Simulation summary

1. orthorhombic InGaAlP₃ (indium gallium aluminum phosphide) (C222₁, no. 20), (110) slab, 10.6 Å thick film: HSE06@PBE ionization energy 5.5 eV
2. (110)-oriented zinc-blende SnGe surface, H-terminated 8.8 Å slab: DFT (PBE) ionization energy 4.5 eV
3. hexagonal GaTe (P6₃/mmc, no. 194), 2D sheet, 3 layers thick: DFT-LDA ionization energy 4.8 eV [lab value: GaTe (C2/m): ionisation energy 4.95 eV]
4. tetragonal LiLaTiO₄ (lithium lanthanum titanium oxide) (P4/nmm, no. 129), (100) slab, 9.4 Å thick film: PBEsol+U ionization energy 4.9 eV
5. cubic LaB₆ (lanthanum boride) (Pm-3m, no. 221), (111) slab, 4.8 Å thick film: RPBE+D3 ionization energy 4.0 eV
6. (100)-oriented orthorhombic Si₂CGe surface (Pmn2₁, no. 31), 10.1 Å thick film: DFT (PBEsol) ionization energy 4.9 eV
7. trigonal In₂GaAs₃ (indium gallium arsenide) (P3m1, no. 156), (11-20) slab, 8.6 Å thick film: DFT (PBE) ionization energy 4.9 eV
8. (11-20)-oriented trigonal MgZnSSe surface (P3m1, no. 156), 4.0 Å thick film: HSE06@PBE ionization energy 7.1 eV